When RbLiPuCl5 (#15) is calculated with r2SCAN+rVV10, the electron mass (at 2° from c) is 9.7 m_e.

When Cu2GaAlSe2S2 (#5) is calculated with r2SCAN, the electron mass (at 19° from the normal to the bc plane) is 0.18 m_e, the electron mass (along b) is 0.19 m_e and the electron mass (at 19° from c) is 0.20 m_e.

We ran r2SCAN+rVV10 on C15H16N2O5S (#2) and found that its electron mass (at 3° from [101]) is 7.8 m_e.

When Ge2O3(SO4) (#31) is calculated with r2SCAN+rVV10, the electron mass (along a) is 0.41 m_e, the electron mass (along c) is 0.55 m_e and the electron mass (along b) is 0.88 m_e.